Relaxed structures from a DFT study of Ti on C's site at the 30° Shockley partial in C (Fd-3m)

They can include metastable forms and reference structures, such as a clean host or a free molecule. Learned potentials proposed many of the starting structures, and made any amorphous part.

The defect in the dipole's cell (C575Ti, charge -1, net moment 1 μB), relaxed in r2SCAN:
576
Lattice="13.4648 -12.3769 0.6472 12.7765 12.3769 -0.4994 0 0 10.0687" pbc="T T T"
C 7.864 5.897 -0.157
C 10.814 3.851 -0.05
C 7.862 4.344 -0.147
C 16.619 4.388 -0.082
C 16.61 5.918 -0.088
C 9.335 6.423 -0.089
C 18.055 6.436 -0.131
C 9.351 7.977 -0.062
C 9.401 1.783 -0.022
C 13.773 1.804 0.003
C 10.847 2.311 -0.016
C 15.208 2.325 -0.023
C 15.179 3.864 -0.049
C 12.268 4.369 -0.04
C 12.259 5.91 -0.043
C 13.713 6.424 -0.042
C 13.725 7.963 -0.021
C 10.833 8.487 -0.014
C 15.174 8.474 -0.035
C 15.201 10.013 0.004
C 8.115 -0.291 0.132
C 9.506 0.239 0.074
C 10.905 10.034 0.057
C 12.358 10.548 0.066
C 8.14 -1.852 0.204
C 6.735 -3.939 0.311
C 6.734 -2.453 0.303
C 19.857 -2.253 0.312
C 5.28 -4.426 0.374
C 19.856 -3.836 0.375
C 3.855 -1.857 0.475
C 21.409 -1.763 0.637
C 3.886 -0.28 0.566
C 2.506 0.253 0.631
C 2.628 1.817 0.746
C 25.89 -0.258 0.781
C 24.473 0.276 0.817
C 4.128 2.318 0.807
C 21.518 -0.207 0.876
C 4.159 3.864 0.864
C 21.669 2.399 0.992
C 21.681 3.919 1.007
C 5.642 4.358 0.98
C 20.231 1.909 1.105
C 8.608 3.838 1.147
C 18.787 4.415 1.103
C 18.782 5.934 1.102
C 7.121 6.442 1.053
C 6.026 -0.435 1.203
C 7.182 1.744 1.157
C 15.946 1.815 1.232
C 8.639 2.293 1.191
C 17.374 2.346 1.184
C 13.002 3.857 1.225
C 17.349 3.883 1.16
C 10.071 4.365 1.189
C 14.448 4.374 1.212
C 10.064 5.913 1.185
C 14.438 5.911 1.208
C 11.529 6.426 1.215
C 15.885 6.427 1.186
C 11.542 7.97 1.24
C 15.892 7.958 1.199
C 14.572 -0.253 1.314
C 18.893 -0.204 1.28
C 11.654 0.254 1.327
C 16.004 0.27 1.281
C 11.591 1.797 1.264
C 13.033 2.316 1.253
C 13.007 8.482 1.252
C 13.05 10.027 1.302
C 14.502 10.54 1.295
C 11.754 -10.533 1.393
C 13.208 -10.022 1.392
C 13.239 -8.48 1.431
C 14.7 -7.972 1.446
C 11.784 -4.372 1.445
C 13.228 -3.856 1.431
C 13.191 -2.315 1.393
C 17.591 -2.298 1.441
C 10.283 -1.813 1.412
C 14.632 -1.798 1.377
C 10.224 -0.27 1.356
C 7.346 0.204 1.352
C 10.349 -7.953 1.47
C 10.351 -6.423 1.478
C 14.709 -6.428 1.461
C 11.797 -5.909 1.456
C 16.172 -5.917 1.49
C 16.161 -4.369 1.472
C 8.884 -3.879 1.493
C 17.624 -3.847 1.507
C 8.858 -2.343 1.461
C 19.059 -1.752 1.464
C 20.216 0.436 1.452
C 19.115 -6.453 1.62
C 7.455 -5.932 1.557
C 7.449 -4.414 1.554
C 6.01 -1.907 1.551
C 20.592 -4.364 1.69
C 4.559 -3.913 1.659
C 4.576 -2.391 1.676
C 22.079 -3.866 1.821
C 4.739 0.215 1.798
C 22.114 -2.316 1.883
C 1.788 -0.268 1.874
C 0.37 0.263 1.912
C 23.625 -1.815 1.952
C 23.743 -0.248 2.056
C 22.358 0.286 2.107
C 4.864 1.767 2.061
C 22.389 1.863 2.197
C 6.384 2.248 2.305
C 6.383 3.824 2.289
C 19.501 3.942 2.346
C 20.957 4.43 2.288
C 18.089 1.858 2.437
C 19.501 2.455 2.35
C 7.857 4.355 2.363
C 16.62 4.39 2.432
C 7.853 5.922 2.351
C 16.611 5.919 2.428
C 9.325 6.437 2.425
C 18.057 6.436 2.386
C 18.112 0.297 2.497
C 9.393 1.781 2.497
C 13.774 1.805 2.518
C 10.844 2.31 2.502
C 15.209 2.326 2.492
C 10.811 3.853 2.466
C 15.18 3.865 2.466
C 12.266 4.37 2.477
C 12.257 5.912 2.474
C 13.713 6.425 2.474
C 9.332 7.992 2.453
C 13.724 7.966 2.494
C 10.811 8.494 2.501
C 15.178 8.477 2.48
C 15.213 10.018 2.518
C 13.914 -10.546 2.637
C 12.45 -1.802 2.642
C 16.811 -1.785 2.648
C 12.399 -0.257 2.59
C 16.717 -0.236 2.559
C 9.467 0.24 2.605
C 13.83 0.262 2.566
C 10.846 10.039 2.561
C 12.327 10.551 2.576
C 11.048 -10.008 2.676
C 15.385 -10.033 2.659
C 11.069 -8.47 2.709
C 15.421 -8.49 2.706
C 12.519 -7.962 2.699
C 12.524 -6.423 2.711
C 9.625 -5.914 2.749
C 13.977 -5.912 2.712
C 9.614 -4.384 2.738
C 13.963 -4.37 2.699
C 11.052 -3.862 2.704
C 15.413 -3.855 2.705
C 11.019 -2.322 2.67
C 15.37 -2.311 2.654
C 8.118 -1.833 2.726
C 8.023 -0.3 2.66
C 16.896 -7.987 2.754
C 8.181 -6.432 2.791
C 16.906 -6.435 2.769
C 18.377 -5.923 2.836
C 18.37 -4.359 2.811
C 6.716 -3.896 2.832
C 6.702 -2.352 2.824
C 19.833 -2.255 2.824
C 5.278 -4.417 2.892
C 19.844 -3.826 2.884
C 3.89 -1.857 2.988
C 21.393 -1.774 3.109
C 3.991 -0.299 3.069
C 2.553 0.249 3.129
C 20.261 0.432 3.157
C 25.869 -0.258 3.305
C 21.579 -0.217 3.317
C 24.447 0.272 3.342
C 2.64 1.813 3.257
C 4.133 2.311 3.318
C 4.161 3.862 3.378
C 20.251 1.906 3.528
C 21.674 2.402 3.487
C 21.683 3.921 3.517
C 5.641 4.358 3.494
C 18.785 4.419 3.629
C 18.781 5.936 3.627
C 7.113 6.45 3.569
C 18.937 -0.187 3.717
C 7.159 1.738 3.683
C 8.631 2.288 3.707
C 17.365 2.361 3.7
C 8.603 3.837 3.66
C 13.002 3.858 3.741
C 17.345 3.89 3.679
C 10.068 4.367 3.704
C 14.448 4.375 3.729
C 10.06 5.919 3.699
C 14.437 5.911 3.725
C 11.526 6.429 3.728
C 15.884 6.425 3.703
C 15.889 7.955 3.717
C 14.56 -0.249 3.837
C 11.657 0.255 3.836
C 15.986 0.276 3.805
C 11.592 1.798 3.779
C 15.938 1.821 3.752
C 13.034 2.317 3.769
C 11.538 7.974 3.752
C 13.004 8.483 3.763
C 13.044 10.027 3.806
C 14.501 10.54 3.801
C 11.745 -10.537 3.912
C 13.203 -10.023 3.91
C 13.236 -8.481 3.948
C 13.225 -3.856 3.948
C 13.184 -2.314 3.908
C 17.558 -2.287 3.936
C 10.285 -1.813 3.924
C 14.617 -1.796 3.892
C 19.008 -1.733 3.923
C 10.231 -0.268 3.864
C 7.269 0.202 3.936
C 10.349 -7.952 3.985
C 14.698 -7.971 3.963
C 10.351 -6.422 3.995
C 14.707 -6.428 3.978
C 11.797 -5.909 3.974
C 16.169 -5.916 4.006
C 11.783 -4.372 3.962
C 16.155 -4.367 3.987
C 8.885 -3.88 4.004
C 17.612 -3.841 4.018
C 8.861 -2.343 3.973
C 19.112 -6.45 4.135
C 7.455 -5.932 4.066
C 7.45 -4.414 4.061
C 20.577 -4.35 4.214
C 4.554 -3.917 4.181
C 4.565 -2.398 4.212
C 5.984 -1.904 4.162
C 22.057 -3.85 4.351
C 22.057 -2.3 4.403
C 1.797 -0.269 4.377
C 4.659 0.221 4.38
C 0.377 0.262 4.415
C 23.582 -1.805 4.482
C 5.97 -0.432 4.526
C 23.684 -0.244 4.591
C 22.245 0.311 4.631
C 4.842 1.775 4.589
C 22.352 1.863 4.714
C 6.377 2.259 4.824
C 6.38 3.824 4.805
C 20.959 4.422 4.803
C 18.1 1.861 4.937
C 19.531 2.359 4.863
C 19.519 3.901 4.859
C 7.859 4.35 4.875
C 7.859 5.907 4.859
C 16.609 5.918 4.946
C 9.326 6.439 4.943
C 18.054 6.436 4.904
C 18.176 0.354 4.984
C 9.401 1.784 5.01
C 13.771 1.805 5.037
C 10.847 2.312 5.016
C 15.206 2.328 5.011
C 10.812 3.855 4.982
C 15.178 3.866 4.985
C 12.266 4.371 4.992
C 16.618 4.389 4.951
C 12.257 5.913 4.989
C 13.711 6.425 4.99
C 9.336 8.005 4.975
C 13.722 7.965 5.009
C 10.82 8.497 5.013
C 15.172 8.474 4.996
C 15.198 10.013 5.034
C 13.916 -10.547 5.149
C 16.778 -1.78 5.149
C 12.392 -0.258 5.11
C 16.739 -0.226 5.057
C 9.506 0.239 5.108
C 13.823 0.262 5.086
C 10.872 10.04 5.065
C 12.341 10.55 5.078
C 11.033 -10.014 5.193
C 15.387 -10.035 5.172
C 11.063 -8.474 5.226
C 15.421 -8.492 5.22
C 12.516 -7.964 5.216
C 12.523 -6.424 5.228
C 13.976 -5.913 5.23
C 13.962 -4.37 5.217
C 11.051 -3.861 5.222
C 15.411 -3.853 5.222
C 11.017 -2.322 5.189
C 15.354 -2.305 5.162
C 8.141 -1.851 5.239
C 12.45 -1.801 5.161
C 8.115 -0.291 5.167
C 16.895 -7.99 5.269
C 8.179 -6.432 5.308
C 16.903 -6.437 5.285
C 9.624 -5.914 5.266
C 9.612 -4.383 5.256
C 18.356 -4.357 5.327
C 6.736 -3.939 5.345
C 6.735 -2.453 5.337
C 19.729 -2.155 5.253
C 18.371 -5.926 5.352
C 5.28 -4.426 5.409
C 19.802 -3.813 5.394
C 3.854 -1.858 5.506
C 21.185 -1.678 5.502
C 3.886 -0.28 5.598
C 2.505 0.252 5.663
C 25.883 -0.259 5.806
C 24.463 0.273 5.844
C 2.627 1.816 5.779
C 4.127 2.316 5.84
C 21.462 -0.215 5.877
C 4.155 3.859 5.897
C 21.664 2.397 6.023
C 21.68 3.918 6.039
C 5.64 4.353 6.01
C 20.225 1.915 6.142
C 18.786 4.416 6.139
C 18.781 5.935 6.138
C 7.13 6.416 6.072
C 6.026 -0.435 6.237
C 7.182 1.745 6.19
C 8.639 2.294 6.223
C 17.369 2.353 6.22
C 8.608 3.84 6.177
C 17.348 3.886 6.196
C 10.071 4.367 6.219
C 14.448 4.375 6.247
C 10.065 5.915 6.217
C 14.438 5.912 6.242
C 11.529 6.428 6.245
C 15.885 6.426 6.22
C 15.891 7.958 6.233
C 18.841 -1.596 6.306
C 18.83 -0.132 6.263
C 15.996 0.277 6.318
C 11.591 1.798 6.298
C 15.942 1.819 6.268
C 13.034 2.317 6.288
C 13.002 3.858 6.259
C 11.545 7.973 6.27
C 13.007 8.483 6.281
C 13.048 10.027 6.326
C 14.5 10.54 6.322
C 11.75 -10.536 6.422
C 13.205 -10.024 6.423
C 13.191 -2.313 6.43
C 17.525 -2.265 6.436
C 10.284 -1.813 6.447
C 14.628 -1.794 6.414
C 10.225 -0.27 6.391
C 14.568 -0.25 6.351
C 7.346 0.204 6.385
C 11.654 0.255 6.362
C 13.237 -8.482 6.464
C 10.348 -7.954 6.503
C 14.697 -7.974 6.479
C 10.351 -6.423 6.512
C 14.707 -6.428 6.494
C 11.797 -5.909 6.491
C 16.168 -5.92 6.524
C 11.784 -4.372 6.48
C 16.159 -4.366 6.508
C 8.884 -3.879 6.527
C 13.228 -3.856 6.467
C 17.616 -3.839 6.54
C 8.859 -2.342 6.496
C 20.198 0.443 6.477
C 7.455 -5.932 6.591
C 7.449 -4.413 6.588
C 6.009 -1.907 6.585
C 19.107 -6.463 6.651
C 20.589 -4.427 6.749
C 4.558 -3.914 6.693
C 4.574 -2.391 6.709
C 4.738 0.214 6.831
C 22.118 -3.856 6.908
C 1.786 -0.269 6.905
C 0.368 0.261 6.943
C 23.678 -1.811 6.993
C 22.294 -2.323 7.11
C 23.754 -0.243 7.087
C 22.369 0.294 7.139
C 4.863 1.765 7.095
C 22.392 1.863 7.224
C 6.384 2.247 7.339
C 6.384 3.82 7.324
C 20.957 4.429 7.322
Ti 20.231 -2.355 7.398
C 19.502 2.454 7.39
C 19.501 3.941 7.384
C 7.861 4.348 7.398
C 7.866 5.903 7.391
C 18.057 6.435 7.421
C 18.111 0.308 7.536
C 9.393 1.782 7.531
C 18.089 1.86 7.481
C 10.844 2.309 7.535
C 15.211 2.326 7.53
C 10.812 3.852 7.5
C 15.181 3.865 7.503
C 12.267 4.37 7.51
C 16.621 4.387 7.47
C 12.259 5.911 7.507
C 16.611 5.918 7.464
C 9.339 6.42 7.468
C 13.714 6.425 7.508
C 9.362 7.97 7.507
C 13.726 7.966 7.527
C 10.839 8.489 7.541
C 15.179 8.476 7.513
C 12.401 -0.257 7.627
C 16.72 -0.231 7.6
C 9.467 0.241 7.639
C 13.832 0.261 7.604
C 13.775 1.805 7.555
C 10.91 10.038 7.608
C 15.212 10.018 7.55
C 12.356 10.548 7.615
C 13.911 -10.549 7.669
C 11.049 -10.008 7.707
C 15.382 -10.037 7.692
C 11.069 -8.47 7.742
C 15.417 -8.497 7.74
C 12.519 -7.962 7.733
C 12.525 -6.423 7.745
C 13.978 -5.912 7.747
C 13.966 -4.369 7.735
C 11.053 -3.862 7.739
C 15.418 -3.853 7.744
C 11.021 -2.322 7.706
C 15.379 -2.308 7.698
C 12.455 -1.801 7.68
C 16.819 -1.778 7.689
C 8.023 -0.299 7.695
C 16.887 -7.999 7.788
C 16.894 -6.457 7.803
C 8.182 -6.433 7.826
C 9.626 -5.914 7.783
C 9.615 -4.384 7.773
C 8.117 -1.833 7.76
C 18.349 -5.96 7.87
C 5.277 -4.417 7.927
C 18.36 -4.417 7.862
C 6.716 -3.896 7.867
C 6.701 -2.352 7.858
C 19.823 -4.095 7.99
C 3.889 -1.857 8.021
C 3.991 -0.3 8.103
C 2.553 0.247 8.163
C 20.282 0.414 8.195
C 21.724 -1.672 8.335
C 25.879 -0.258 8.339
C 2.639 1.811 8.291
C 21.655 -0.181 8.386
C 24.46 0.275 8.377
C 4.132 2.308 8.353
C 4.159 3.855 8.413
C 21.68 2.4 8.523
C 5.642 4.349 8.532
C 20.258 1.897 8.563
C 21.685 3.919 8.551
C 7.137 6.41 8.629
C 7.16 1.737 8.718
C 8.632 2.287 8.744
C 17.372 2.348 8.746
C 8.606 3.834 8.699
C 17.349 3.884 8.721
C 10.072 4.36 8.74
C 18.786 4.417 8.666
C 10.068 5.905 8.738
C 18.781 5.935 8.662
C 15.884 6.425 8.738
C 18.973 -0.229 8.755
C 15.999 0.271 8.847
C 11.593 1.798 8.814
C 15.945 1.816 8.793
C 13.035 2.317 8.804
C 13.003 3.857 8.776
C 14.448 4.374 8.764
C 14.438 5.911 8.76
C 11.533 6.423 8.765
C 11.553 7.968 8.792
C 15.889 7.955 8.752
C 13.014 8.481 8.802
C 13.06 10.026 8.849
C 14.508 10.539 8.841
C 11.748 -10.535 8.946
C 13.204 -10.023 8.945
C 13.194 -2.314 8.949
C 14.634 -1.797 8.936
C 10.232 -0.268 8.898
C 14.57 -0.252 8.877
C 11.658 0.254 8.871
C 13.237 -8.481 8.983
C 10.351 -7.953 9.019
C 14.697 -7.973 8.998
C 10.353 -6.422 9.029
C 14.708 -6.429 9.013
C 11.798 -5.909 9.008
C 16.169 -5.921 9.042
C 11.785 -4.372 8.997
C 16.164 -4.37 9.026
C 8.885 -3.88 9.038
C 13.229 -3.856 8.984
C 8.861 -2.343 9.007
C 17.622 -2.297 8.988
C 10.286 -1.813 8.959
C 19.081 -1.759 9.007
C 7.269 0.202 8.97
C 7.455 -5.933 9.101
C 7.45 -4.414 9.095
C 17.628 -3.854 9.062
C 19.114 -6.47 9.176
C 4.554 -3.917 9.216
C 4.564 -2.398 9.246
C 5.983 -1.904 9.196
C 20.6 -4.417 9.268
C 22.1 -3.871 9.394
C 1.8 -0.269 9.413
C 4.658 0.22 9.415
C 22.215 -2.295 9.529
C 0.382 0.262 9.452
C 23.678 -1.815 9.557
C 5.969 -0.432 9.561
C 23.718 -0.239 9.638
C 4.842 1.774 9.625
C 22.281 0.334 9.687
C 22.365 1.873 9.759
C 6.381 3.821 9.844
C 20.96 4.419 9.838
C 6.377 2.257 9.862
C 19.538 2.35 9.898
C 19.521 3.896 9.894
C 18.217 0.296 10.039
C 18.118 1.833 9.989
C 12.394 -0.258 10.145
C 16.769 -0.245 10.1
C 13.826 0.26 10.121
C 13.918 -10.547 10.185
C 11.041 -10.007 10.231
C 15.388 -10.035 10.208
C 11.018 -2.322 10.223
C 15.385 -2.31 10.212
C 12.452 -1.802 10.196
C 16.839 -1.79 10.202
C 11.067 -8.471 10.261
C 15.422 -8.492 10.256
C 12.518 -7.962 10.251
C 16.896 -7.991 10.305
C 8.18 -6.433 10.343
C 12.525 -6.423 10.263
C 16.907 -6.438 10.321
C 9.624 -5.915 10.301
C 13.978 -5.912 10.265
C 9.612 -4.383 10.29
C 13.966 -4.37 10.252
C 11.051 -3.862 10.256
C 15.419 -3.855 10.259
C 18.379 -5.929 10.39
C 18.377 -4.363 10.366
